DFT results

Task: estimate the BEEF-vdW on rescaled rev-vdW-DF2 geometries result for inward diffusion of F at the Mo(100) surface (1.3 F atoms/nm², from its most stable site on the surface to that up to 2.15 Å deep) (remark: not checked against measurements).
Answer: overall electronic energy barrier (w/o ZPVE) 5.69 eV